r2SCAN with semicore states gives an O atom (bonded to 3 Ga at 1.87 to 1.95 Å) in a-Ga$_2$O$_3$ (defect-free, quenched sample 7) (remark: such values missed their lab check; a learned potential made the glass) a ¹⁷O quadrupolar coupling constant C_Q of 5.45 MHz.

LAK on r2SCAN geometries gives an O atom (bonded to 1 In and 3 Zn; to 1 In and 2 Zn without the defect; 3.12 Å from the defect) at an O vacancy (charge 0; the missing O was bonded to 1 In and 3 Zn; nearest metals Zn at 1.7 Å, In at 1.8 Å, Zn at 2.1 Å, Zn at 2.2 Å and Zn at 3.2 Å) in amorphous In-Zn oxide (In:Zn = 1:5) (remark: such values missed their lab check; a learned potential made the glass; includes a lasting rearrangement of the glass) a ¹⁷O quadrupolar coupling constant C_Q of 3.76 MHz.

HSE06 on r2SCAN geometries predicts that an O atom (bonded to 3 In; 3.00 Å from the defect) at an O vacancy (charge +2; the missing O was bonded to 2 In and 1 Zn; nearest metals In at 2.3 Å, Zn at 2.4 Å, In at 2.6 Å, Zn at 2.9 Å and In at 3.1 Å) in amorphous In-Ga-Zn oxide (In:Ga:Zn = 4:1:1) (remark: such values missed their lab check; a learned potential made the glass) has a ¹⁷O quadrupolar coupling constant C_Q of 6.62 MHz.

LAK on r2SCAN geometries predicts that an O atom (bonded to 1 In and 2 Ga; 1.74 Å from the defect) at interstitial H (charge -1; as a hydroxyl; nearest metals In at 2.5 Å, Ga at 2.6 Å, Ga at 2.6 Å, In at 3.0 Å and Ga at 3.2 Å) in amorphous indium-gallium oxide (1:5 In:Ga) (remark: such values missed their lab check; a learned potential made the glass; metals trap two of the electrons, and in HSE06 such forms are almost never as stable as charge +1) has a ¹⁷O quadrupolar coupling constant C_Q of 3.66 MHz.

r2SCAN with semicore states predicts that an O atom (bonded to 2 In, 1 Ga and 1 Zn at 1.96 to 2.32 Å) in amorphous 3:2:1 indium-gallium-zinc oxide (defect-free, quenched sample 8) (remark: such values missed their lab check; a learned potential made the glass) has a ¹⁷O quadrupolar coupling constant C_Q of -2.57 MHz.

DFT (r2SCAN) predicts that an O atom (bonded to 3 Ga and 1 Zn; 2.40 Å from the defect) at an O vacancy with one H 3.0 Å away (charge -1; as H on metal; the missing O was bonded to 2 Ga and 2 Zn; the metals nearest to the vacant site are Ga at 1.1 Å, Ga at 1.7 Å, Zn at 2.5 Å, Ga at 3.2 Å and Zn at 3.4 Å) in amorphous Ga-Zn oxide (Ga:Zn = 2:1) (remark: such values missed their lab check; a learned potential made the glass; metals trap two of the electrons; includes a lasting rearrangement of the glass) has a ¹⁷O quadrupolar coupling constant C_Q of 2.52 MHz and a η (EFG) of 0.58.

LAK on r2SCAN geometries gives an O atom (bonded to 1 In and 2 Zn; to 2 In and 2 Zn without the defect; 2.70 Å from the defect) at an O vacancy (charge 0; the missing O was bonded to 3 In and 1 Zn; nearest metals In at 2.2 Å, In at 2.3 Å, Zn at 2.4 Å, Zn at 3.2 Å and Zn at 3.2 Å) in amorphous 2:1:3 indium-gallium-zinc oxide (remark: such values missed their lab check; a learned potential made the glass; it may ionize in a larger cell; includes a lasting rearrangement of the glass; the sign means little, as η is near 1) a ¹⁷O quadrupolar coupling constant C_Q of -3.53 MHz.

r2SCAN with semicore states gives an O atom (bonded to 3 In and 1 Zn at 2.14 to 2.25 Å) in amorphous In-Zn oxide (In:Zn = 5:1) (defect-free, quenched sample 6) (remark: such values missed their lab check; a learned potential made the glass) a ¹⁷O quadrupolar coupling constant C_Q of 2.21 MHz.

LAK on r2SCAN geometries gives an O atom (bonded to 1 Ga and 3 Zn; 2.92 Å from the defect) at an O vacancy with one H 2.2 Å away (charge -1; as H on metal; the missing O was bonded to 1 Ga and 3 Zn; the metals nearest to the vacant site are Ga at 1.5 Å, Zn at 1.7 Å, Zn at 1.8 Å, Zn at 2.0 Å and Ga at 3.3 Å) in amorphous gallium-zinc oxide (1:1 Ga:Zn) (remark: such values missed their lab check; a learned potential made the glass; metals trap two of the electrons) a ¹⁷O quadrupolar coupling constant C_Q of 2.15 MHz.

r2SCAN with semicore states gives an O atom (bonded to 2 In and 2 Ga at 1.88 to 2.38 Å) in amorphous indium-gallium oxide (3:1 In:Ga) (defect-free, quenched sample 7) (remark: such values missed their lab check; a learned potential made the glass) a ¹⁷O quadrupolar coupling constant C_Q of 1.77 MHz.

LAK on r2SCAN geometries gives an O atom (bonded to 3 In; 3.13 Å from the defect) at interstitial H (charge +1; as a hydroxyl; nearest metals In at 2.4 Å, In at 2.6 Å, In at 2.7 Å, In at 2.9 Å and In at 3.0 Å) in a-In$_2$O$_3$ (remark: such values missed their lab check; a learned potential made the glass) a ¹⁷O quadrupolar coupling constant C_Q of 4.13 MHz.

r2SCAN with semicore states gives an O atom (bonded to 3 In and 1 Ga at 1.89 to 2.29 Å) in amorphous 3:1:1 indium-gallium-zinc oxide (defect-free, quenched sample 6) (remark: such values missed their lab check; a learned potential made the glass; the sign means little, as η is near 1) a ¹⁷O quadrupolar coupling constant C_Q of -2.28 MHz.

LAK on r2SCAN geometries predicts that an O atom (bonded to 3 Ga at 1.86 to 1.92 Å) in amorphous gallium-zinc oxide (5:1 Ga:Zn) (defect-free, quenched sample 7) (remark: such values missed their lab check; a learned potential made the glass) has a ¹⁷O quadrupolar coupling constant C_Q of 4.76 MHz.

DFT (r2SCAN) predicts that an O atom (bonded to 1 In and 2 Ga; 3.34 Å from the defect) at interstitial H (charge -1; as H on metal; nearest metals In at 1.7 Å, Zn at 2.7 Å, Zn at 2.9 Å, Ga at 3.3 Å and Ga at 3.8 Å) in amorphous 2:3:1 indium-gallium-zinc oxide (remark: such values missed their lab check; a learned potential made the glass; usually not the lowest form at this charge; includes a lasting rearrangement of the glass) has a ¹⁷O quadrupolar coupling constant C_Q of 4.05 MHz and a η (EFG) of 0.68.

r2SCAN with semicore states gives an O atom (bonded to 3 In and 1 Ga at 1.89 to 2.30 Å) in amorphous In-Ga oxide (In:Ga = 1:1) (defect-free, quenched sample 5) (remark: such values missed their lab check; a learned potential made the glass) a ¹⁷O quadrupolar coupling constant C_Q of 2.27 MHz.

HSE06 on r2SCAN geometries gives an O atom (bonded to 3 In and 1 Zn; 3.21 Å from the defect) at interstitial H (charge -1; as a hydroxyl; nearest metals Zn at 2.3 Å, In at 2.5 Å, Ga at 2.8 Å, In at 3.0 Å and Zn at 3.2 Å) in amorphous 5:1:6 indium-gallium-zinc oxide (remark: such values missed their lab check; a learned potential made the glass; it may ionize in a larger cell; metals trap two of the electrons, and in HSE06 such forms are almost never as stable as charge +1; includes a lasting rearrangement of the glass) a ¹⁷O quadrupolar coupling constant C_Q of 2.51 MHz.

LAK on r2SCAN geometries gives an O atom (bonded to 3 In and 1 Zn at 1.95 to 2.22 Å) in amorphous 2:1:1 indium-gallium-zinc oxide (defect-free, quenched sample 8) (remark: such values missed their lab check; a learned potential made the glass) a ¹⁷O quadrupolar coupling constant C_Q of -2.95 MHz.

HSE06 on r2SCAN geometries gives an O atom (bonded to 2 In and 2 Zn; 3.21 Å from the defect) at an O vacancy with one H 4.6 Å away (charge -1; as H on metal; the missing O was bonded to 3 In and 1 Zn; the metals nearest to the vacant site are In at 1.7 Å, In at 2.3 Å, In at 2.5 Å, In at 2.5 Å and Zn at 3.5 Å) in amorphous In-Zn oxide (In:Zn = 1:1) (remark: such values missed their lab check; a learned potential made the glass; it may ionize in a larger cell; metals trap two of the electrons, and in HSE06 such forms are almost never as stable as charge +1; the sign means little, as η is near 1) a ¹⁷O quadrupolar coupling constant C_Q of 1.41 MHz.

HSE06 on r2SCAN geometries gives an O atom (neighbours Ga at 1.78 Å (which has 4 O), Ga at 1.79 Å (4 O); 3.12 Å from the defect) at an O vacancy (charge +2; the missing O was bonded to 2 In and 1 Ga; nearest metals In at 2.2 Å, In at 2.3 Å, Ga at 2.8 Å, Ga at 3.3 Å and Ga at 3.5 Å) in amorphous indium-gallium oxide (1:2 In:Ga) (remark: such values missed their lab check; a learned potential made the glass; includes a lasting rearrangement of the glass) a ¹⁷O quadrupolar coupling constant C_Q of -5.99 MHz and a η (EFG) of 0.64.

LAK on r2SCAN geometries gives an O atom (bonded to 1 In, 1 Ga and 2 Zn; 2.40 Å from the defect) at interstitial H (charge -1; as a hydroxyl; nearest metals Zn at 2.4 Å, In at 2.6 Å, Ga at 2.6 Å, Ga at 2.6 Å and Zn at 2.7 Å) in amorphous 1:3:6 indium-gallium-zinc oxide (remark: such values missed their lab check; a learned potential made the glass; metals trap two of the electrons, and in HSE06 such forms are almost never as stable as charge +1) a ¹⁷O quadrupolar coupling constant C_Q of 2.30 MHz.

LAK on r2SCAN geometries predicts that an O atom (bonded to 4 In at 2.10 to 2.27 Å) in amorphous InGaZnO4 (cooled at 3 K/ps) (defect-free, quenched sample 6) (remark: such values missed their lab check; a learned potential made the glass) has a ¹⁷O quadrupolar coupling constant C_Q of 0.86 MHz.

LAK on r2SCAN geometries gives an O atom (of a hydroxyl; neighbours Ga at 1.94 Å (which has 3 O), Ga at 1.99 Å (5 O); H at 0.974 Å; 0.97 Å from the defect) at interstitial H (charge -1; as a hydroxyl; nearest metals Ga at 2.3 Å, Ga at 2.5 Å, Ga at 2.5 Å, Zn at 3.0 Å and Zn at 3.5 Å) in amorphous gallium-zinc oxide (1:2 Ga:Zn) (remark: such values missed their lab check; a learned potential made the glass; metals trap two of the electrons, and in HSE06 such forms are almost never as stable as charge +1) a ¹⁷O quadrupolar coupling constant C_Q of 6.62 MHz and a η (EFG) of 0.89.

LAK on r2SCAN geometries gives an O atom (bonded to 3 In at 2.08 to 2.18 Å) in amorphous indium-zinc oxide (2:1 In:Zn) (defect-free, quenched sample 4) (remark: such values missed their lab check; a learned potential made the glass) a ¹⁷O quadrupolar coupling constant C_Q of 4.25 MHz.

HSE06 on r2SCAN geometries gives an O atom (bonded to 1 In, 1 Ga and 2 Zn; 2.91 Å from the defect) at interstitial H (charge -1; as H on metal; nearest metals In at 1.8 Å, Zn at 1.9 Å, Ga at 2.7 Å, Zn at 2.8 Å and In at 3.6 Å) in amorphous 2:1:2 indium-gallium-zinc oxide (remark: such values missed their lab check; a learned potential made the glass; usually not the lowest form at this charge; includes a lasting rearrangement of the glass) a ¹⁷O quadrupolar coupling constant C_Q of -3.04 MHz.

LAK on r2SCAN geometries gives an O atom (bonded to 1 In and 3 Zn; 2.98 Å from the defect) at an O vacancy (charge 0; the missing O was bonded to 1 In and 3 Zn; nearest metals Zn at 1.5 Å, Zn at 1.6 Å, Zn at 1.6 Å, In at 2.4 Å and Zn at 3.6 Å) in amorphous 1:1:4 indium-gallium-zinc oxide (remark: such values missed their lab check; a learned potential made the glass) a ¹⁷O quadrupolar coupling constant C_Q of -3.02 MHz.

HSE06 on r2SCAN geometries predicts that an O atom (bonded to 2 Ga and 1 Zn; 3.22 Å from the defect) at interstitial H (charge +1; as a hydroxyl; nearest metals Zn at 2.4 Å, Ga at 2.5 Å, Ga at 2.5 Å, In at 2.7 Å and In at 2.8 Å) in amorphous In-Ga-Zn oxide (In:Ga:Zn = 1:4:1) (remark: such values missed their lab check; a learned potential made the glass) has a ¹⁷O quadrupolar coupling constant C_Q of 5.76 MHz.

HSE06 on r2SCAN geometries predicts that an O atom (bonded to 2 In and 2 Zn; 3.06 Å from the defect) at an O vacancy (charge 0; the missing O was bonded to 2 In and 2 Zn; nearest metals Zn at 2.1 Å, Zn at 2.2 Å, In at 2.3 Å, In at 2.6 Å and Zn at 3.3 Å) in amorphous In-Zn oxide (In:Zn = 1:2) (remark: such values missed their lab check; a learned potential made the glass) has a ¹⁷O quadrupolar coupling constant C_Q of -1.74 MHz.